the reaction TiCpNCl2* → TiCpCl2* + N* on N/Ti-terminated TiN(100) was studied in optB88-vdW//rev-vdW-DF2 (remark: the same calculation in rev-vdW-DF2 missed its lab check; DFT didn't follow the whole path), where its E$_a$ from the adsorbed reactant equals 2.04 eV. Within RPBE//rev-vdW-DF2, the elementary step Zn(C$_2$H$_5$)$_2$F* + * → Zn(C$_2$H$_5$)$_2$* + F* on Ru(0001) (remark: only an estimate, as no saddle converged; a reactant or product has no intact minimum; further bonds break past the saddle; the top lies below the separated reactants or products) is found to have an E$_a$ from the adsorbed reactant of -0.19 eV. the reaction Me-amd* → CH3NC(CH3)NCH2* + H* on Ni/Si-terminated NiSi(111) (Me-amd: N,N'-dimethylacetamidinate) was studied in RPBE//rev-vdW-DF2, where its E$_a$ from the adsorbed reactant equals 1.58 eV. Within RPBE//rev-vdW-DF2, the reaction Rh(cod)(Cp)* → Rh(Cp)* + cod* on Rh(111) precovered with 5.7 NH per nm² (1.57 nm² cell, cod: 1,5-cyclooctadiene) (remark: DFT didn't follow the whole path; the reactant is unbound in this method, so this means little) is found to have an E$_a$ from the adsorbed reactant of 2.84 eV. Within r2SCAN+rVV10//rev-vdW-DF2, the Mo(C$_6$H$_6$)(CO)$_2$* fragmentation step giving Mo(C$_6$H$_6$)(CO)* + CO* on an Mo(110) slab (remark: the same calculation in rev-vdW-DF2 missed its lab check; the saddle has no imaginary mode on a rigid slab; the barrier may be too low, as DFT didn't follow the whole path) is found to have an E$_a$ from the adsorbed reactant of 0.63 eV. Within rev-vdW-DF2, the reaction SiCl3* → SiCl2* + Cl* on Cu(111) (remark: this method missed its lab check) is found to have an E$_a$ from the adsorbed reactant of 0.23 eV. the reaction NH2N* → NH2* + N* on Mo/N-terminated β-Mo2N(001) was studied in RPBE//rev-vdW-DF2, where its E$_a$ from the adsorbed reactant equals 0.21 eV. scission of a ring bond in cyclo[CCHCHCHCHCH]*, yielding CHCHCHCHCHC*, on Ni(111) was studied in optB88-vdW//rev-vdW-DF2 (remark: the same calculation in rev-vdW-DF2 missed its lab check), where its E$_a$ from the adsorbed reactant equals 0.72 eV.